First-principles data

Zr2Ca3O7 (Cmc21) by derived from HSE06, and from the study of self-trapping (r2SCAN, with the carrier's self-interaction removed), with any spin-orbit correction -> computed Eg (incl. any SOC shift) − small electron polaron level depth 4.73 eV